First-principles data

The initial uptake of bis(ethylcyclopentadienyl)ruthenium after the inhibitor (dimethylamino)trimethylsilane (100 Pa; a layer with a one-molecule gap in each cell wherever it stays, which leaves SiOCH with none) on TiN(111), with a full layer of NH in the places of the next N versus methylated amorphous SiO2 (a model of SiOCH), with 2.8 Si-CH3 and 1.4 OH per nm² (precursor at 10 Pa) was studied in transition-state theory on rev-vdW-DF2//r2SCAN+rVV10 (no better than guessing on published processes) (remark: this method missed its lab check on sticking probabilities; first steps on ideal surfaces, not a film's selectivity; one patch of a glass that a learned potential made; the slab may have a lower form; this approach missed its lab check on selectivity; uptake on NH-covered TiN may be too low; uptake on SiOCH may be too high), where its log10 of the uptake rate on NH-covered TiN over that on SiOCH (250 °C) equals -7.3 and its log10 of the uptake rate on NH-covered TiN over that on SiOCH (350 °C) equals -6.6.
Within r2SCAN ΔSCF, a Zn atom (neighbours O at 1.92, 2.12 and 2.13 Å; H at 1.72 Å; nearest metal Zn at 2.97 Å; 1.72 Å from the defect) at an O vacancy holding one H (charge -1; as H on metal; the missing O was bonded to 2 In and 2 Zn; nearest metals In at 1.7 Å, Zn at 1.9 Å, Zn at 2.0 Å, Zn at 2.6 Å and Zn at 3.3 Å) in amorphous In-Ga-Zn-O (In:Ga:Zn = 1:1:2) (remark: not checked against measurements; a learned potential made the glass; it may ionize in a larger cell; metals trap two of the electrons, and in HSE06 such forms are almost never as stable as charge +1; includes a lasting rearrangement of the glass; without the cell's charged background, about 0.2 eV higher per unit of positive charge) is found to have a core-level Zn 2p binding-energy shift (relative to its element's mean in the defect-free film) of -0.14 eV.
Within DD-RSH-CAM, the Ru$_\text{i}$ defect in CuAu-ordered GaAlAs$_2$ (chemically ordered alloy) (remark: a lower state may be missing; this method missed its lab check) is found to have a highest stable charge of 2 e and a lowest stable charge of 0.00 e.
Within ωB97M-V//r2SCAN+rVV10, the reaction SiH4(g) + H* → SiH3* + H2(g) (exchange with a surface group; the molecule's Si atom gives one of its own H atoms to the leaving group, and takes the surface's) at a surface Si atom on H-covered Si(001)-2×1, with one Ge atom just under the site (2.36 nm² cell) (remark: not checked against measurements; a lower path may exist) is found to have an activation barrier (from the adsorbed state) of 2.57 eV, a transition-state energy (relative to the separated reactants) of 2.30 eV, a reverse barrier (from the adsorbed products) of 2.43 eV and an overall barrier (largest rise from any state to a later one, desorption included) of 2.57 eV.
An added N atom (bonded to 1 Ga at 1.89 Å, 1 Zn at 1.95 Å and 2 In at 2.14 to 2.24 Å; 2.5 Å into the amorphous InGaZnO4 from the interface) at an O vacancy with added N (charge -1; 2.5 Å into the amorphous InGaZnO4 from the interface) in a stack of amorphous Al2O3 on amorphous InGaZnO4 was studied in HSE06 ΔSCF (remark: atoms' shifts narrowly missed their lab check; one small model of the interface; includes a wider rearrangement of the stack), where its core-level N 1s binding energy (from the valence band maximum of amorphous InGaZnO4, calibrated to one measured line) equals 394.07 eV.
An O atom (bonded to 1 In and 2 Ga; 3.27 Å from the defect) at an O vacancy (charge 0; the missing O was bonded to 2 In and 2 Zn; nearest metals Zn at 1.5 Å, Zn at 1.9 Å, In at 1.9 Å, In at 2.4 Å and Ga at 3.5 Å) in amorphous InGaZnO4 (cooled at 270 K/ps) was studied in DFT-r2SCAN (remark: such values missed their lab check; a learned potential made the glass), where its quadrupole coupling C_Q of ¹⁷O equals 4.23 MHz and its field-gradient asymmetry η equals 0.29.
Within PBE0-D3(BJ)//ωB97X-D3(BJ), the gas-phase electron-impact dissociative ionization NH$_2$Cl + e⁻ → H⁺ + NHCl + 2e⁻ (remark: not checked against measurements) is found to have a thermochemical threshold energy at 0 K of 17.35 eV.
Within optB88-vdW//r2SCAN+rVV10, the reaction Ru(tmm)(CO)3 → C7H5O3Ru* + H* (by C-H scission; Ru(tmm)(CO)3 = tricarbonyl(trimethylenemethane)ruthenium) on Co(0001) (clean surface) (simulation cell cross-section 0.84 nm²) (remark: not checked against measurements) is found to have a reaction energy (from the separated reactants to the adsorbed products) of -2.41 eV.
Within DFT-r2SCAN, Σ3 (55$\bar{1}$)/(117)[1$\bar{1}$0] asymmetric tilt grain boundary in fcc Ag (remark: not checked against measurements; a lower structure may exist) is found to have a work of separation to the crystal's plain, relaxed faces of 1.82 J/m².
Within PBEsol on r2SCAN geometries, the La$_\text{Al}$ defect in scandium trialuminide (space group Pm$\bar{3}$m, No. 221) (rich limits from the elemental reference phases or the onset of spontaneous vacancy formation, neglecting secondary compound phases) (remark: not checked against measurements) is found to have a solution energy (Al-rich, La from bulk La) of 2.86 eV and a solution energy (Sc-rich, La from bulk La) of 2.23 eV.
perovskite BaTiO3 with 1 Ga for Ti and 1 Nb for Ti in 8 formula units (lowest arrangement found, stress-free, space group Cm, pseudocubic axes a ≤ b ≤ c) was studied in DFT-PBEsol (remark: the same calculation in r2SCAN+rVV10 missed its lab check; the cell is polar, so this may be a frozen ferroelectric's response), where its soft-mode frequency along a equals 122 cm-1, its soft-mode frequency along b equals 122 cm-1, its soft-mode frequency along c equals 167 cm-1, its soft-mode share of the ionic permittivity along a equals 0.15, its soft-mode share of the ionic permittivity along b equals 0.15 and its soft-mode share of the ionic permittivity along c equals 0.19.
Zn substituting for Si at the (011) twin boundary in C54 TiSi$_2$ (areal solute density 0.88 atoms/nm², lattice parameters ordered a < b < c) was studied in r2SCAN + Landauer transport (remark: this method missed its lab check on pure metals' clean boundaries; may not be converged), where its specific resistance added to the clean boundary's equals 0.144 fΩ m², its specific resistance equals 0.971 fΩ m², its mean electron reflection probability equals 37.3 % and its Landauer conductance per area equals 0.3837 ×10¹⁵ S/m².
HCl adsorbed on fluorinated bixbyite In$_2$O$_3$(111) with 10.1 F per nm² (coverage 0.56 per nm², reacted: split into Cl (on In) and H (on F), 1 Cl-H bond opened) was studied in rev-vdW-DF2//r2SCAN+rVV10 (remark: not checked against measurements; one of several forms of this termination; other products may be lower), where its reactive adsorption energy from the gas (negative if exothermic) equals -0.97 eV.
Within r2SCAN+rVV10, an interstitial atom of Cl sitting inside the free-standing BiOCl monolayer (remark: the same atoms are lower as another defect; not checked against measurements) is found to have a formation energy when neutral (from Cl2 gas) of 4.84 eV.
Within RPBE + defect scattering theory, the Co$_\text{Al}$ defect in niobium trialuminide (space group I4/mmm, No. 139) (D0_22-ordered, aluminum site at Wyckoff 2b) (remark: not checked against measurements; only the initial slope, as a whole at.% may add far less; the functionals differ widely) is found to have a residual resistivity in the dilute limit (averaged over directions) of 234 μΩ cm per at.%.
Within DFT-r2SCAN, tetragonal (P42/nmc) Hf0.5Zr0.5O2 with Si on 6.25% of the cation sites (stress-free, one quasi-random Hf15Zr15Si2O64 cell) (remark: not checked against measurements; the tetragonal cell is distorted, and is tetragonal only on average) is found to have a shortest edge of the pseudocubic cell of 5.052 Å, a middle edge of the pseudocubic cell of 5.070 Å and a longest edge of the pseudocubic cell of 5.222 Å.
Within PBEsol on HSE06 geometries, the H$_\text{i}$–Va$_\text{Si}$ pair in 4H-carborundum (4H polytype, charge 0, spin 3/2, on the hexagonal site of Si, about C3v symmetry, nucleus: C with 4 Si at 1.88 to 1.89 Å, 2.91 Å from the atom with the most spin, mean of 3 alike) (remark: a state with opposed spins is lower; not HSE06's ground state) is found to have an isotropic ¹³C hyperfine coupling a of 4.62 MHz, an axial ¹³C hyperfine coupling b (A∥ = a + 2b) of 1.82 MHz and a net spin on the atom (in its Voronoi cell) of 0.051 electrons.
Pca2_1 HfO$_2$:Ta with 12.5% Ta and 3.12% charge-compensating vacancies, both on the cation sublattice (zero external stress, random alloy modelled by one Hf$_{27}$Ta$_4$O$_{64}$ SQS) was studied in r2SCAN+rVV10 (remark: not checked against measurements), where its Hill bulk modulus equals 208 GPa and its Hill shear modulus equals 113 GPa.
Within binary-encounter-Bethe (BEB) theory on Hartree-Fock orbitals with an ωB97M-V threshold, gaseous SiBr2I2 (name: dibromodiiodosilane) (remark: not checked against measurements) is found to have an electron-impact ionization rate coefficient (Maxwellian electrons, kT = 2 eV) of 7e-16 m³/s, an electron-impact ionization rate coefficient (Maxwellian electrons, kT = 3 eV) of 5.7e-15 m³/s, an electron-impact ionization rate coefficient (Maxwellian electrons, kT = 5 eV) of 3.5e-14 m³/s and an electron-impact ionization rate coefficient (Maxwellian electrons, kT = 10 eV) of 1.7e-13 m³/s.
nucleophilic cleavage of the Si–O bond of Si(OH)$_3$–OAl(OH)$_2$(H$_2$O), a molecular model of aluminum silicate, by the F⁻ ion in water (1 M etchant, 3 more waters treated explicitly, associative channel) was studied in r2SCAN-D4/SMD//B3LYP-D4 (remark: this method missed its lab check; includes the metal's uptake of water; the metal may hold too few waters; forms with a further bridge, which can be much lower, were left out), where its Gibbs energy of the reactant complex relative to the separated reactants (25 °C) equals -29.6 kJ/mol, its Gibbs energy of the first transition state relative to the separated reactants (Si-F forms, 25 °C) equals 39.8 kJ/mol, its Gibbs energy of the intermediate relative to the separated reactants (adduct, 25 °C) equals -2.4 kJ/mol, its Gibbs energy of the second transition state relative to the separated reactants (Si-O breaks, 25 °C) equals 3.9 kJ/mol and its Gibbs energy of the product complex relative to the separated reactants (25 °C) equals -23.8 kJ/mol.
the gas-phase reaction Al(NHMe)3 → AlH(NHMe)2 + HN=CH2 was studied in transition-state theory on CCSD(T)//PBE0-D3(BJ) (remark: not checked against measurements), where its log10 of the high-pressure rate constant in s⁻¹ (200 °C) equals -8.7, its log10 of the high-pressure rate constant in s⁻¹ (300 °C) equals -4.8 and its log10 of the high-pressure rate constant in s⁻¹ (400 °C) equals -2.2.
the reaction H2O* + O* → 2 OH* on Ru/Si-terminated CsCl-type RuSi(110) was studied in harmonic transition-state theory on optB88-vdW//rev-vdW-DF2 (remark: the same calculation in rev-vdW-DF2 missed its lab check on barriers), where its log10 of the forward rate constant in s⁻¹ (200 °C, per site at unit coverages) equals 9.5, its log10 of the forward rate constant in s⁻¹ (300 °C, per site at unit coverages) equals 9.8, its log10 of the forward rate constant in s⁻¹ (400 °C, per site at unit coverages) equals 10.0 and its log10 of the backward rate constant in s⁻¹ (300 °C, per site at unit coverages) equals 6.0.
An O atom (bonded to 1 In, 1 Ga and 1 Zn at 1.83 to 2.10 Å) in amorphous In-Ga-Zn-O (In:Ga:Zn = 3:1:1) (pristine, quenched model 1) was studied in LAK on r2SCAN geometries (remark: such values missed their lab check; a learned potential made the glass), where its quadrupole coupling C_Q of ¹⁷O equals 4.10 MHz.
Within vdW-DF2, Ir(111) with adsorbed SnCl$_4$ and no other surface species or termination layer (coverage 0.98 per nm², reacted: split into SnCl3 (on Ir) and Cl (on Ir), 1 Sn-Cl bond opened) (remark: the same calculation in r2SCAN+rVV10 missed its lab check; other products may be lower) is found to have a reactive adsorption energy from the gas (negative if exothermic) of -2.38 eV.
Within transition-state theory on rev-vdW-DF2//r2SCAN+rVV10, the reaction W(CO)6 → W(CO)5* + CO at a full inhibitor layer of aniline (bound by aniline + OH* → C6H6N* + H2O; 4.5 per nm²), less one molecule per cell, on amorphous Al$_2$O$_3$ surface bearing 7.2 OH groups per nm² (1.11 nm² supercell, gas pressure 10 Pa) (remark: not checked against measurements; from a constrained structure, not a true saddle; one patch of a glass that a learned potential made; the slab has a lower form; with estimated vibrations) is found to have a log10 of the net rate per site in s⁻¹, ignoring competing reactions (150 °C) of -31.0, a log10 of the net rate per site in s⁻¹, ignoring competing reactions (250 °C) of -25.2 and a log10 of the net rate per site in s⁻¹, ignoring competing reactions (350 °C) of -21.2.
the transition state in the aqueous cleavage of the Ge-H bond of GeH(GeH3)2-H (a cluster model of germanium) by HF (6 further explicit waters, etchant at 1 mol/L, direct path with no adduct; at this point: Ge-F forms, Ge-H breaks and H transfer) was studied in B3LYP-D4/C-PCM, where its Ge-H distance (bond to the leaving group) equals 1.873 Å, its magnitude of the imaginary frequency equals 1091 cm-1, its Ge-F distance (forming bond) equals 2.042 Å and its angle between the forming bond and the bond to the leaving group equals 176 degrees.
Within r2SCAN+rVV10//rev-vdW-DF2, the cyclic fragment cyclo[CH$_2$CH$_2$CH$_2$CHCH] adsorbed on Si-terminated MoSi$_2$(112) in its tetragonal form (remark: the same calculation in rev-vdW-DF2 missed its lab check on binding energies) is found to have a harmonic free energy of adsorption at 10 Pa (200 °C) of -0.14 eV, a harmonic free energy of adsorption at 10 Pa (300 °C) of 0.14 eV and a harmonic free energy of adsorption at 10 Pa (400 °C) of 0.42 eV.
the 16-formula-unit anatase TiO$_2$ cell containing 1 substitutional La_Ti and 1 interstitial H_i (zero-stress geometry in Pm, lowest-energy atomic arrangement found, directions of the perfect anatase cell, taking a ≤ b) was studied in PBEsol on r2SCAN+rVV10 geometries (remark: not checked against measurements), where its mean Born effective charge of Ti along a equals 6.26 e, its mean Born effective charge of Ti along b equals 6.19 e, its mean Born effective charge of Ti along c equals 5.45 e, its mean Born effective charge of La along a equals 4.55 e, its mean Born effective charge of La along b equals 4.13 e and its mean Born effective charge of La along c equals 4.80 e.
Vanadium (V, which isn't a vacancy) on La's site in hexagonal La2O3 (space group P-3m1) was studied in DFT-r2SCAN, where its local moment on the V atom (charge +1, in its PAW sphere) equals 0.93 μB, its local moment on the V atom (charge 0, in its PAW sphere) equals 1.81 μB, its local moment on the V atom (charge -1, in its PAW sphere) equals 2.50 μB, its local moment on the V atom (charge -2, in its PAW sphere) equals 2.83 μB and its local moment on the V atom (charge -4, in its PAW sphere) equals 2.77 μB.
Within ωB97M-V//ωB97X-D3(BJ), gaseous Ta(NEtMe)3 (name: tris(ethylmethylamido)tantalum) is found to have a Ta 5d share of the orbital emptied by vertical ionization of 65 %, a Ta 6s share of the orbital emptied by vertical ionization of 31 % and a root-mean-square radius of the orbital emptied by vertical ionization of 1.7 Å.
the Σ9 (111)/(-1-15)[1-10] asymmetric tilt grain boundary in CsCl-type RuAl was studied in DFT-PBEsol (remark: not checked against measurements), where its work of separation equals 4.03 J/m².
interstitial H near the interface of nitrided SiO2 on the polar faces of 4H-SiC (1.2 Å into the amorphous SiO2 from interface 2, the C face, (000-1), of 4H-SiC against nitrided SiO2, bonded to 1 N at charge +1, bonded to 1 C at charge -1) was studied in DFT-HSE06 (remark: one site in one model; the H stays a proton, with its electrons on the stack's own atoms), where its net spin moment (charge state 0) equals 1 μB, its length of the H atom's shortest bond, to O (charge state 0) equals 0.964 Å, its intrinsic atomic orbital (IAO) charge of the H atom (charge state 0) equals 0.40 e and its largest Hirshfeld spin of one atom, on C (charge state 0) equals 0.59 μB.